Simulation summary

formula  space group  functional  remark  superconducting temperature by anisotropic Eliashberg theory [K]  experiment
Na$_4$B$_5$C$_5$  Cm  anisotropic Eliashberg theory in PBEsol  -  65.3  -
B19 MoRh  Pmma  anisotropic Eliashberg theory in PBEsol  -  2.0  MoRh (A3, P63/mmc): superconducting temperature = 1.97 K
CaNb$_2$CN$_2$  P6$_3$/mmc  anisotropic Eliashberg theory in PBEsol  -  3.0  -
Mn3BeSi4  P4/mmm  anisotropic Eliashberg theory in PBEsol  -  0.7  -
LaPdSi$_3$ (lanthanum palladium silicide)  I4mm  anisotropic Eliashberg theory in PBEsol  -  0.4  superconducting temperature = 2.6 K (BaNiSn3 type)
V$_2$RuSi (vanadium ruthenium silicide)  Ama2  anisotropic Eliashberg theory in PBEsol  -  0.3  -
Li3Nb7Pd2  P4/mmm  anisotropic Eliashberg theory in PBEsol  -  3.8  -
ScZr2N3  P-3m1  anisotropic Eliashberg theory in PBEsol  -  5.1  -
Cu7Be6  R-3m  anisotropic Eliashberg theory in PBEsol  -  0.6  -
Ca-Hg-Pb compound Ca$_2$Hg$_{11}$Pb$_5$  P3m1  anisotropic Eliashberg theory in PBEsol  -  2.8  -
rock-salt columbium carbide  Fm$\bar{3}$m  anisotropic Eliashberg theory in PBEsol  -  11.7  superconducting temperature = 11.1 K
Nb-Mo-Ga-Al compound Nb$_4$MoGaAl$_2$  I4/mcm  anisotropic Eliashberg theory in PBEsol  -  6.9  -
Nb-Al compound NbAl$_5$  P$\bar{6}$2c  anisotropic Eliashberg theory in PBEsol  -  6.8  -
CoNi$_3$P$_8$ (cobalt nickel phosphide)  R$\bar{3}$  anisotropic Eliashberg theory in PBEsol  -  1.0  -
Zr-Nb-Ni compound Zr$_4$Nb$_4$Ni  Cmcm  anisotropic Eliashberg theory in PBEsol  relaxed again into space group Fmmm  12.2  -
NbB2  I41/amd  anisotropic Eliashberg theory in PBEsol  -  7.2  NbB2 (AlB2 type, P6/mmm): superconducting temperature = 0.62 K